{"formula": "Gd3CuAl5", "sg": "P-62m", "xc": "r2SCAN meta-GGA", "remark": "the magnetic order is undecided", "largest atom-resolved magnetic moment [μ_B]": 7.14, "saturation magnetisation μ_0M_s [T]": 0.00, "abs((N_↑ − N_↓)/(N_↑ + N_↓)) at EF [%]": 0.0, "energy change from FM to the most stable non-FM ordering [meV per magnetic atom]": -22}
{"formula": "trigonal Zn2MgAs2", "sg": "P-3m1, #164", "xc": "GW (G₀W₀@r²SCAN)", "theoretical energy gap [eV]": 0.89}
{"formula": "orthorhombic CuGd2KS4", "sg": "Cmcm, #63", "xc": "r2SCAN meta-GGA", "shear modulus μ [GPa]": 33, "tensile modulus [GPa]": 82}
{"formula": "trigonal SnRb4SbI3", "sg": "P3m1, #156", "xc": "r²SCAN with spin-orbit coupling", "valley splitting at the valence band maximum (r2SCAN) [meV]": 0.000}
{"formula": "YbMgSc2O5", "sg": "Cmcm", "xc": "DFT (PBE)", "net magnetic moment μ [μB per atom]": 0.00}
{"formula": "rhombohedral ordered LiMg0.75Hg0.25", "sg": "R3m, #160", "xc": "r2SCAN meta-GGA", "average volume per atom [A^3/atom]": 19.1}
{"formula": "tetragonal Cu3Cs4F8", "sg": "I4/mmm, #139", "xc": "DFT (PBE)", "formation energy [eV/atom]": -2.07}
{"formula": "trigonal Cd2Gd4As5", "sg": "P-3m1, #164", "xc": "r2SCAN meta-GGA", "incompressibility [GPa]": 74}
{"formula": "monoclinic palladium dibromide", "sg": "C2/m, #12", "xc": "HSE06 hybrid DFT", "theoretical energy gap [eV]": 1.64}
{"formula": "Mn2TiGe", "sg": "Fm-3m", "xc": "r2SCAN meta-GGA", "formation energy [eV/atom]": -0.28}
{"formula": "tetragonal dipotassium pentafluoroaluminate", "sg": "P4/mmm, #123", "xc": "r²SCAN+rVV10", "theoretical density [g/cm³]": 2.65, "energy of cohesion [eV/atom]": 4.81, "observed": "K2AlF5 (K2AlF5-3, orthorhombic Pbcn): density = 2.97 g/cm³ (single crystal, 293 K, X-ray density, single-crystal X-ray diffraction)"}
{"formula": "orthorhombic FeLaSb3", "sg": "Pbcm, #57", "xc": "r2SCAN meta-GGA", "formation energy [eV/atom]": -0.55}
{"formula": "RuRhGaGe2", "sg": "P-4c2", "xc": "HSE06 hybrid DFT", "theoretical energy gap [eV]": 0.35}
{"formula": "trigonal CdNaKTe2", "sg": "P3m1, #156", "xc": "r2SCAN meta-GGA", "theoretical density [g/cm³]": 4.14, "E_hull (compound itself excluded from the hull) [meV/atom]": 18, "energy of cohesion [eV/atom]": 2.47}
{"formula": "orthorhombic Ni2LiCl6", "sg": "Fdd2, #43", "xc": "DFT (PBE)", "average volume per atom [A^3/atom]": 21.2}
{"formula": "orthorhombic BiAuK2", "sg": "Cmcm, #63", "xc": "r²SCAN+rVV10", "net magnetic moment μ [μB per atom]": 0.00}